Simulation summary

With r²SCAN, we obtain for hexagonal Y2Cu2GaGe (P-6m2, No. 187) a density of 6.48 g/cm3, an energy relative to competing phases of 34 meV/atom, an E_coh of 4.43 eV/atom and a density of states at the Fermi energy of 0.57 per eV per atom. With PBE, we obtain for monoclinic AgMn3F10 (C2/m, No. 12) a density of 3.82 g/cm3, an energy relative to competing phases of 6 meV/atom and an E_coh of 4.08 eV/atom. In experiments on OsB2 (orthorhombic, Pmmn), the density is 12.83 g/cm³ (theoretical density from lattice). With r²SCAN, we obtain for OsB2 (P63/mmc) a density of 12.98 g/cm3, an energy relative to competing phases of 13 meV/atom, an E_coh of 7.05 eV/atom and a density of states at the Fermi energy of 0.31 per eV per atom. With r²SCAN+U, we obtain for monoclinic Ni3Sc2O6 (C2/m, No. 12) a density of 5.17 g/cm3 and an energy relative to competing phases of 79 meV/atom. Calculations on monoclinic Rb2NaGdCl6 (P2_1/c, No. 14) with r²SCAN+rVV10 yield a density of 3.20 g/cm3, an energy relative to competing phases of 9 meV/atom and an E_coh of 3.97 eV/atom. With r²SCAN+rVV10, we obtain for orthorhombic CuGeSiO5 (Imm2, No. 44) a density of 3.57 g/cm3, an energy relative to competing phases of 106 meV/atom and an E_coh of 5.36 eV/atom. Calculations on perovskite KVF3 (Pm-3m, No. 221) with r²SCAN yield a density of 3.47 g/cm3, an energy relative to competing phases of -22 meV/atom and an E_coh of 4.73 eV/atom. In the lab, CdSe (P63mc) shows a cohesive energy of 2.46 eV per atom (Born-Haber cycle). In the lab, CdSe (wurtzite, P63mc) shows a density of 5.63 g/cm³. With r²SCAN, we obtain for rocksalt CdSe a density of 6.92 g/cm3, an energy relative to competing phases of 104 meV/atom, an E_coh of 2.46 eV/atom and a density of states at the Fermi energy of 0.04 per eV per atom. Calculations on Na2AgBiO4 (P21/m) with r²SCAN yield a density of 6.26 g/cm3, an energy relative to competing phases of 25 meV/atom and an E_coh of 3.51 eV/atom. With r²SCAN+rVV10, we obtain for monoclinic YMoBO6 (P2_1, No. 4) a density of 4.66 g/cm3 and an E_coh of 6.57 eV/atom. Calculations on Ag3F8 (P-1) with r²SCAN yield a density of 4.69 g/cm3, an energy relative to competing phases of 35 meV/atom and an E_coh of 2.61 eV/atom. In experiments on CaMg2As2 (P-3m1), the density is 3.4 g/cm³ (Al2CaSi2 type, X-ray density). Calculations on trigonal CaMg2As2 (P-3m1, No. 164) with r²SCAN+rVV10 yield a density of 3.45 g/cm3 and an energy relative to competing phases of -112 meV/atom. With r²SCAN+rVV10, we obtain for orthorhombic Cs3NiO4 (Imm2, No. 44) a density of 4.75 g/cm3, an energy relative to competing phases of 91 meV/atom and an E_coh of 3.53 eV/atom. With r²SCAN, we obtain for orthorhombic WMn2B4 (Immm, No. 71) a density of 9.37 g/cm3, an energy relative to competing phases of 37 meV/atom, an E_coh of 5.99 eV/atom and a density of states at the Fermi energy of 0.30 per eV per atom. Calculations on triclinic Ca4Mn4ScO11 (P1, No. 1) with r²SCAN+U yield a density of 4.27 g/cm3 and an energy relative to competing phases of 62 meV/atom. With r²SCAN+U, we obtain for tetragonal LiFeCrF6 (P4_2nm, No. 102) a density of 3.80 g/cm3 and an energy relative to competing phases of -13 meV/atom. With r²SCAN, we obtain for trigonal VW4C4N (P3m1, No. 156) a density of 13.95 g/cm3, an energy relative to competing phases of 65 meV/atom, an E_coh of 7.53 eV/atom and a density of states at the Fermi energy of 0.19 per eV per atom. Experimentally, NaFeF4 (NaNbO2F2 type, P21/c) has a density of 3.28 g/cm³ (single crystal, measured density). With r²SCAN, we obtain for NaFeF4 (Cmc21) a density of 3.21 g/cm3, an energy relative to competing phases of 6 meV/atom and an E_coh of 4.31 eV/atom. Calculations on Ti3Rh (Pm-3n) with PBE yield a density of 6.46 g/cm3, an energy relative to competing phases of 51 meV/atom, an E_coh of 5.81 eV/atom and a density of states at the Fermi energy of 1.64 per eV per atom. Calculations on NaMnH3 (R-3m) with r²SCAN yield a density of 2.43 g/cm3, an energy relative to competing phases of 36 meV/atom, an E_coh of 2.41 eV/atom and a density of states at the Fermi energy of 0.04 per eV per atom. With r²SCAN+U, we obtain for tetragonal Cr2TeO6 (P4_2/mnm, No. 136) a density of 5.79 g/cm3 and an energy relative to competing phases of -124 meV/atom. With PBE, we obtain for VSe2 (P-3m1) a density of 5.09 g/cm3, an E_coh of 4.24 eV/atom and a density of states at the Fermi energy of 0.48 per eV per atom. With r²SCAN, we obtain for orthorhombic BaPbTi2O6 (Pmm2, No. 25) a density of 6.86 g/cm3 and an E_coh of 6.10 eV/atom. With r²SCAN, we obtain for monoclinic KScBr4 (C2/c, No. 15) a density of 3.12 g/cm3, an energy relative to competing phases of 24 meV/atom and an E_coh of 3.67 eV/atom.